{"compound": "WC-type MoP(11-20) slab", "system": "film 11.3 angstroms in thickness", "method": "DFT (PBE)", "average distance from each atom to its closest neighbor [Å]": 2.431, "height difference between the highest and lowest nuclei in the film [Å]": 10.03, "shortest interatomic distance d_min [Å]": 2.376}
{"compound": "Fe6AlAsN2", "space_group": "No. 121", "method": "DFT (PBEsol)", "electronic density of states near the Fermi level (within about 0.4 eV) [states/eV per atom]": 0.856, "spin polarization near the Fermi level [%]": 0.41, "largest local magnetic moment (spin contribution) [μ_B]": 1.575}
{"compound": "titanium tin sulfide TiSn2S6", "space_group": "No. 164", "system": "neutral Ti vacancy, simulation box of 36 atoms", "method": "vdW-DF-cx", "remark": "doubtful: the moment doesn't fit the electron count, so bands are partly filled on this k-mesh", "cell spin magnetic moment [μ_B]": 0.617, "largest local magnetic moment (spin contribution) [μ_B]": 0.124}
{"compound": "Ge5SiN8", "space_group": "I-4", "method": "HSE06 hybrid DFT", "theoretical width of the largest electronic gap close to E_F [eV]": 3.665, "theoretical HOMO-LUMO gap [eV]": 3.665}